crystal  symmetry  case  theory  remark  result
FeCo3Pd3  Imm2  (100) surface, 4.0 Å film  DFT-LDA  doubtful: it includes the strain energy of another functional's geometry  specific surface energy 2.76 J/m2
Pd2ZnIn2  -  thin film exposing the (100) face, ca. 10 Å thick, in the ordered crystal's own setting, outermost In sites occupied by Sn  HISS+SOC  -  work function 4.80 eV
Ba5GaSi2  I4/mcm  neutral native Si interstitial, 32-site supercell, all Δμ = 0 relative to the elemental phases  r2SCAN+SOC  doubtful: it includes the strain energy of another functional's geometry  energy of formation 0.18 eV
Y5Bi4Te  I4/m  -  HSE06 hybrid DFT  doubtful: it includes the strain energy of another functional's geometry  formation energy per atom -1.25 eV atom⁻¹